Within r2SCAN+rVV10, As2CuRb5 [#194] is found to have a net magnetization of 0.00 Bohr magnetons per atom. Sr5AuBi3 [P63/mcm] was studied in r2SCAN+rVV10, where its net magnetization equals 0.00 Bohr magnetons per atom. Within DFT-r2SCAN, BeS2Zn [#33] is found to have a net magnetization of 0.00 Bohr magnetons per atom. Within HSE06+D3, Li2Mg2S3 [#166] is found to have a net magnetization of 0.00 Bohr magnetons per atom. GaS3Sc4 [#139] was studied in DFT-r2SCAN, where its net magnetization equals 0.00 Bohr magnetons per atom. Pd4W [#87] was studied in DFT-r2SCAN, where its net magnetization equals 0.00 Bohr magnetons per atom. barium manganite (BaMnO3) [#62] was studied in DFT-HSE06, where its net magnetization equals 0.00 Bohr magnetons per atom. Within r2SCAN+rVV10, Bi2Mg5Sb8 [#98] is found to have a net magnetization of 0.00 Bohr magnetons per atom.